First-principles data

F-modified Si(100) (13.5 F nm⁻² added to the bare p(2×2) buckled-dimer reconstruction), one impact of a neutral 15 eV Ar atom, incident along the normal, aimed at a point 0.1 Å from the highest atom, which is F, on a line that passes 0.10 Å from F 1.0 Å above the top and 1.01 Å from Si 0.2 Å below the top, slab at 0 K by PBEsol molecular dynamics (remark: not checked against measurements; one trajectory, not a mean) -> max. Ar depth relative to the highest host atom (positive below, negative above) -0.65 Å, greatest recoil energy of any of the slab's atoms 10.06 eV